DFT results

r²SCAN predicts that a (0001) slab of hexagonal perovskite BaLa$_{4}$Ti$_{4}$O$_{15}$ has an IP of 5.53 eV.

r²SCAN predicts that the (101) surface of MgH2 (I41/amd) has an IP of 5.90 eV.

Measurements on NaI (Fm-3m) find an ionisation energy of 7.3 eV (photoemission threshold). r²SCAN+rVV10 gives a (1 0 0) slab of B1 sodium iodide an IP of 6.20 eV.

r²SCAN predicts that a (1 1 1) slab of strontium hydride (SrH$_{2}$) (#225) has an IP of 4.25 eV.